At the DD-PBE0 on HSE06 geometries level, a zinc atom occupying a gallium lattice site paired with a zinc atom occupying a gallium lattice site (Zn_Ga–Zn_Ga) in wurtzite gallium nitride (charge -1, spin 1/2, about Cs symmetry, nucleus: Ga with 4 N at 1.92 to 1.95 Å, 1.92 Å from the atom with the most spin) (remark: the isotropic part lacks core polarization) shows an isotropic ⁶⁹Ga hyperfine coupling a of -78.8 MHz and an axial ⁶⁹Ga hyperfine coupling b (A∥ = a + 2b) of -1.57 MHz.